First-principles data

Crystal  Space group  Theory  Colour CIELAB (L*)  Colour CIELAB (a*)  Colour CIELAB (b*)  Colour CIELAB (C*)
Y4Bi2PSe  P2/m, No. 10  r2SCAN+rVV10  64  1  -6  6
SrPd5  P6/mmm, No. 191  DFT-r2SCAN  82  2  3  3
Ti2TaC3  Pnma, No. 62  DFT-r2SCAN  68  -2  -6  6
Er5Ni3Al3Ge4  Pmmn, No. 59  DFT-r2SCAN  76  3  2  3
ScHfAu  C2/m, No. 12  DFT-r2SCAN  77  1  2  3
LuNiAl2  Cmcm, No. 63  DFT-r2SCAN  79  3  0.00  3
BiIn2TeO8  Cmmm, No. 65  DFT-r2SCAN  45  -1  -4  4
CaMg3Ga  P2_1/m, No. 11  DFT-r2SCAN  86  -1  -1  2
Ca3NiGa3  C2/m  DFT-r2SCAN  82  -1  7  7
CaInGa4  P6/mmm, No. 191  DFT-r2SCAN  92  -3  0.00  3
Y2AuIn8  P4/mmm, No. 123  DFT-r2SCAN  86  0.00  1  1
CaPt4In6  P-6m2, No. 187  DFT-r2SCAN  85  -1  15  15
LaMn2C2  Fddd  DFT-r2SCAN  74  0.00  3  3
MgCu8Sn3  P3m1, No. 156  DFT-r2SCAN  89  1  5  5
KZn13  Fm-3c, No. 226  DFT-r2SCAN  87  1  0.00  1
Mg6PdPt5  Cmmm  DFT-r2SCAN  83  2  2  3